Task: estimate the r2SCAN result for K2PtC2 (space group P-3m1).
Answer: density 4.17 g/cm³, energy above competing phases -56 meV/atom and cohesive energy 4.70 eV/atom

Task: estimate the r²SCAN+U result for LN-type TiZnO3.
Answer: volume 10 Å³/atom

Q: What does HSE06 give for Hf3O3N2 (space group Cmcm)?
A: The calculated band gap is 4.6 eV.

Task: estimate the r²SCAN+rVV10 result for YLa4ON4 (space group I4/m).
Answer: density 6.85 g/cm³, energy above competing phases 43 meV/atom, cohesive energy 6.33 eV/atom and states at Fermi level 0.18 per eV per atom